| Compound | Space group | Method | Result |
|---|---|---|---|
| LaY5As6 | C2/m | r2SCAN+rVV10 | C11 150 GPa; C12 39.9 GPa; C13 52.9 GPa; C22 151 GPa; C23 53.2 GPa; C33 137 GPa |
| Cu2Au6In | C2/m | r2SCAN | C44 47.2 GPa; C55 24.2 GPa; C66 44.3 GPa; C15 -0.7 GPa; C25 0.8 GPa; C35 -3.4 GPa |